Simulation summary

* ordered Fe2Sb0.5P0.5 (space group P4mm, No. 99), on the lattice of Fe4AsP: revPBE net spin moment 0.00 μB/atom
* β-tin nitride (space group P63/m, No. 176): PBE+D3 (remark: doubtful: it includes the strain energy of another functional's geometry) ΔE_f 0.28 eV/atom
* ordered In0.5Ga0.5Sb (space group P3m1, No. 156), +1% biaxial strain in the (0001) plane: WC strain energy 1.859 meV/atom, average in-plane stress (σ_xx + σ_yy)/2 (tensile > 0) 0.937 GPa
* NbTiGeSi3 (space group C2, No. 5), -1% uniaxial strain along [100]: r2SCAN DOS(E_F) 0.250 states/eV per atom